Task: estimate the r²SCAN result for an O atom (bonded to 1 In, 1 Ga and 1 Zn; 2.74 Å from the defect) at an O vacancy holding one H (charge +1; as H on metal; the missing O was bonded to 2 In and 2 Zn; nearest metals In at 1.9 Å, In at 2.4 Å, Zn at 2.8 Å, Zn at 2.8 Å and Zn at 3.0 Å) in a-InGaZnO₄ (cooling rate 270 K/ps) (remark: not checked against measurements; a learned potential made the glass; without the cell's charged background, about 0.2 eV higher per unit of positive charge; with the core hole its sign may differ).
Answer: initial-state O 1s binding-energy shift (relative to its element's mean in the defect-free film) 0.28 eV and initial-state O 1s binding-energy shift (relative to the same atom without the defect) 0.22 eV

Task: estimate the r²SCAN result for an O atom (bonded to 3 In and 1 Zn; 2.60 Å from the defect) at interstitial H (charge +1; as a hydroxyl; nearest metals Ga at 2.3 Å, Zn at 2.7 Å, In at 2.7 Å, Ga at 2.9 Å and In at 2.9 Å) in a-In–Ga–Zn–O with cation ratio In:Ga:Zn = 1:3:2 (remark: not checked against measurements; a learned potential made the glass; without the cell's charged background, about 0.2 eV higher per unit of positive charge; with the core hole its sign may differ).
Answer: initial-state O 1s binding-energy shift (relative to its element's mean in the defect-free film) -0.04 eV and initial-state O 1s binding-energy shift (relative to the same atom without the defect) 0.07 eV

Q: What does r²SCAN give for an O atom (bonded to 2 In and 1 Ga; to 3 In and 1 Ga without the defect; 3.63 Å from the defect) at an O vacancy holding two H (charge 0; as two H on metals; the missing O was bonded to 3 In and 1 Ga; nearest metals In at 2.2 Å, In at 2.2 Å, In at 2.2 Å, Ga at 2.3 Å and In at 3.1 Å) in a-In–Ga–Zn–O with cation ratio In:Ga:Zn = 4:1:1 (remark: not checked against measurements; a learned potential made the glass; with the core hole its sign may differ)?
A: The initial-state O 1s binding-energy shift (relative to its element's mean in the defect-free film) is 0.21 eV and the initial-state O 1s binding-energy shift (relative to the same atom without the defect) is -0.10 eV.

Q: What does r²SCAN give for an O atom (bonded to 2 In, 1 Ga and 1 Zn; 3.75 Å from the defect) at interstitial H (charge -1; as H on metal; nearest metals In at 1.8 Å, Zn at 1.8 Å, Ga at 2.8 Å, In at 2.9 Å and Zn at 3.0 Å) in a-In–Ga–Zn–O with cation ratio In:Ga:Zn = 4:2:3 (remark: not checked against measurements; a learned potential made the glass; usually not the lowest form at this charge; without the cell's charged background, about 0.2 eV higher per unit of positive charge; with the core hole its sign may differ)?
A: The initial-state O 1s binding-energy shift (relative to its element's mean in the defect-free film) is -0.24 eV and the initial-state O 1s binding-energy shift (relative to the same atom without the defect) is -0.30 eV.

Task: estimate the r²SCAN result for an O atom (bonded to 1 Ga and 3 Zn; 3.26 Å from the defect) at interstitial H (charge +1; as a hydroxyl; nearest metals Zn at 2.3 Å, Zn at 2.5 Å, Ga at 2.5 Å, In at 2.9 Å and Ga at 3.0 Å) in a-In–Ga–Zn–O with cation ratio In:Ga:Zn = 1:1:2 (remark: not checked against measurements; a learned potential made the glass; without the cell's charged background, about 0.2 eV higher per unit of positive charge; with the core hole its sign may differ).
Answer: initial-state O 1s binding-energy shift (relative to its element's mean in the defect-free film) -0.06 eV and initial-state O 1s binding-energy shift (relative to the same atom without the defect) 0.02 eV

Q: What does r²SCAN give for an O atom (bonded to 1 In and 2 Ga; 2.80 Å from the defect) at interstitial H (charge -1; as H on metal; nearest metals In at 1.8 Å, In at 2.0 Å, Ga at 2.8 Å, In at 3.0 Å and Ga at 3.1 Å) in amorphous InGaO_x (In/Ga = 3/1) (remark: not checked against measurements; a learned potential made the glass; usually not the lowest form at this charge; without the cell's charged background, about 0.2 eV higher per unit of positive charge; with the core hole its sign may differ)?
A: The initial-state O 1s binding-energy shift (relative to its element's mean in the defect-free film) is -0.23 eV and the initial-state O 1s binding-energy shift (relative to the same atom without the defect) is -0.15 eV.

Task: estimate the r²SCAN result for an O atom (neighbours Zn at 2.05 Å (which has 4 O), In at 2.09 Å (6 O), In at 2.09 Å (6 O), In at 2.19 Å (6 O)) in amorphous InZnO_x (In/Zn = 5/1) (defect-free, melt-quenched sample 2) (remark: not checked against measurements; a learned potential made the glass).
Answer: initial-state O 1s binding-energy shift (relative to its element's mean in the defect-free film) 0.01 eV

Q: What does r²SCAN give for an O atom (bonded to 2 Ga and 1 Zn; to 3 Ga and 1 Zn without the defect; 1.68 Å from the defect) at an O vacancy holding two H (charge +2; as one H on metal and a hydroxyl; the missing O was bonded to 2 In, 1 Ga and 1 Zn; nearest metals Zn at 2.0 Å, Ga at 2.1 Å, In at 2.5 Å, In at 2.9 Å and Ga at 3.2 Å) in amorphous In-Ga-Zn oxide (In:Ga:Zn = 1:2:1) (remark: not checked against measurements; a learned potential made the glass; without the cell's charged background, about 0.2 eV higher per unit of positive charge; with the core hole its sign may differ)?
A: The initial-state O 1s binding-energy shift (relative to its element's mean in the defect-free film) is 0.43 eV and the initial-state O 1s binding-energy shift (relative to the same atom without the defect) is 0.40 eV.